DFT results

compound & system & functional & remark & adsorption energy before reaction (negative if bound) [eV] & reaction energy (from the separated reactants to the separated products) [eV] & reaction energy (from the separated reactants to the separated products, at the best site found) [eV] & reaction energy (from the separated reactants to the adsorbed products, before desorption) [eV] & desorption energy of the gaseous product [eV] \\
\hline
hydroxylated α-cristobalite SiO2(101) with 4.9 single silanols per nm² & reaction O-Ru(EtCp)* + N2H4 → O-Ru(NHNH2)* + EtCpH (co-reactant's ligand exchange; following O-H* + Ru(EtCp)(dmpd) → O-Ru(EtCp)* + Hdmpd; the grafted Ru is bonded to one O and one OH of the surface; dmpd = 2,4-dimethylpentadienyl), lateral cell area of 1.63 nm² & ωB97M-V//r2SCAN+rVV10 & not checked against measurements; the reference surface relaxed to a lower form & -1.36 & 2.53 & 2.09 & 0.27 & 2.27 \\